Simulation summary

cubic RbSrCl3 was studied in rev-vdW-DF2, where its ρ equals 2.62 g/cc. Within DFT-r2SCAN, InPdY [#189] is found to have a ρ of 7.89 g/cc, a decomposition energy (negative if stable) of -44 meV atom⁻¹, an atomisation energy per atom of 4.44 eV/atom and an electronic density of states at the Fermi level N(E<sub>F</sub>) of 0.76 per eV per atom. Within r²SCAN+rVV10, Tl<sub>3</sub>PO<sub>4</sub> [#173] is found to have a ρ of 7.91 g/cc, a decomposition energy (negative if stable) of -184 meV atom⁻¹ and an atomisation energy per atom of 4.45 eV/atom. PdRu<sub>2</sub>Hf<sub>3</sub> [#164] was studied in DFT-r2SCAN, where its ρ equals 13.54 g/cc, its decomposition energy (negative if stable) equals 78 meV atom⁻¹, its atomisation energy per atom equals 6.69 eV/atom and its electronic density of states at the Fermi level N(E<sub>F</sub>) equals 0.67 per eV per atom. Within r²SCAN+rVV10, PtOsZr<sub>2</sub>Sb<sub>2</sub> [#115] is found to have a ρ of 10.57 g/cc, a decomposition energy (negative if stable) of -132 meV atom⁻¹ and an atomisation energy per atom of 6.29 eV/atom. NaAsF<sub>6</sub> [#225] was studied in DFT-r2SCAN, where its ρ equals 2.71 g/cc and its decomposition energy (negative if stable) equals 9 meV atom⁻¹. Within r²SCAN+D3, AlCaTeBr<sub>3</sub> [#156] is found to have a ρ of 3.72 g/cc and a decomposition energy (negative if stable) of 68 meV atom⁻¹. Ge2Br3Cl [P21] was studied in optB86b-vdW, where its ρ equals 4.01 g/cc and its decomposition energy (negative if stable) equals 26 meV atom⁻¹. Cd<sub>2</sub>SbBF<sub>4</sub> [#19] was studied in r²SCAN+rVV10, where its ρ equals 4.36 g/cc, its decomposition energy (negative if stable) equals 28 meV atom⁻¹ and its atomisation energy per atom equals 3.95 eV/atom. SrMg2Pd3 [P6/mmm] was studied in DFT-r2SCAN, where its ρ equals 6.32 g/cc, its decomposition energy (negative if stable) equals 74 meV atom⁻¹, its atomisation energy per atom equals 3.53 eV/atom and its electronic density of states at the Fermi level N(E<sub>F</sub>) equals 0.33 per eV per atom. Within r²SCAN+rVV10, BaCuSi [P63/mmc] is found to have a ρ of 5.12 g/cc, a decomposition energy (negative if stable) of 69 meV atom⁻¹, an atomisation energy per atom of 4.03 eV/atom and an electronic density of states at the Fermi level N(E<sub>F</sub>) of 0.67 per eV per atom. RbBaZrNbO6 [F-43m] was studied in DFT-r2SCAN, where its ρ equals 5.94 g/cc and its atomisation energy per atom equals 6.36 eV/atom. Measurements on Ba2PBr (R-3m) find a density of 4.33 g/cm³ (anti-α-NaFeO2 type). Ba<sub>2</sub>PBr [#166] was studied in r²SCAN+rVV10, where its ρ equals 4.35 g/cc, its decomposition energy (negative if stable) equals -63 meV atom⁻¹ and its atomisation energy per atom equals 4.22 eV/atom. KHg2ScO4 [C2/m] was studied in DFT-r2SCAN, where its ρ equals 6.49 g/cc, its decomposition energy (negative if stable) equals 33 meV atom⁻¹ and its atomisation energy per atom equals 3.84 eV/atom. Within DFT-r2SCAN, Ti<sub>3</sub>Li<sub>5</sub>Ge<sub>2</sub>B<sub>5</sub>O<sub>20</sub> [#1] is found to have a ρ of 3.18 g/cc, a decomposition energy (negative if stable) of 49 meV atom⁻¹ and an atomisation energy per atom of 5.95 eV/atom. Within r²SCAN+rVV10, HfPb<sub>3</sub>SiS<sub>7</sub> [#2] is found to have a ρ of 5.63 g/cc, a decomposition energy (negative if stable) of 194 meV atom⁻¹ and an atomisation energy per atom of 4.34 eV/atom. When CNBr (Pmmn) is measured, the density is 2.015 g/cm³ (293 K). Within r²SCAN+D4, CNBr [#59] is found to have a ρ of 2.66 g/cc and a decomposition energy (negative if stable) of 525 meV atom⁻¹. Ta<sub>2</sub>SiTe<sub>2</sub> [#160] was studied in DFT-PBEsol, where its ρ equals 9.77 g/cc and its electronic density of states at the Fermi level N(E<sub>F</sub>) equals 0.42 per eV per atom. NaInSe2 [R-3m] was studied in r²SCAN+rVV10, where its ρ equals 5.19 g/cc, its decomposition energy (negative if stable) equals -63 meV atom⁻¹ and its atomisation energy per atom equals 3.31 eV/atom. Within DFT-r2SCAN, Pt<sub>4</sub>IrCeSi [#123] is found to have a ρ of 16.30 g/cc, a decomposition energy (negative if stable) of 81 meV atom⁻¹, an atomisation energy per atom of 6.33 eV/atom and an electronic density of states at the Fermi level N(E<sub>F</sub>) of 0.35 per eV per atom. La<sub>2</sub>C<sub>3</sub>N<sub>6</sub> [#167] was studied in DFT-r2SCAN, where its ρ equals 3.10 g/cc, its decomposition energy (negative if stable) equals 47 meV atom⁻¹ and its atomisation energy per atom equals 6.28 eV/atom. TaO [#221] was studied in DFT-r2SCAN, where its ρ equals 13.17 g/cc, its decomposition energy (negative if stable) equals 23 meV atom⁻¹, its atomisation energy per atom equals 7.56 eV/atom and its electronic density of states at the Fermi level N(E<sub>F</sub>) equals 0.27 per eV per atom. BiYTe [#129] was studied in DFT-r2SCAN, where its ρ equals 7.85 g/cc, its decomposition energy (negative if stable) equals 19 meV atom⁻¹, its atomisation energy per atom equals 4.07 eV/atom and its electronic density of states at the Fermi level N(E<sub>F</sub>) equals 0.14 per eV per atom. RhLi<sub>3</sub>H<sub>4</sub> [#139] was studied in DFT-r2SCAN, where its ρ equals 3.49 g/cc, its decomposition energy (negative if stable) equals -20 meV atom⁻¹, its atomisation energy per atom equals 2.92 eV/atom and its electronic density of states at the Fermi level N(E<sub>F</sub>) equals 0.10 per eV per atom.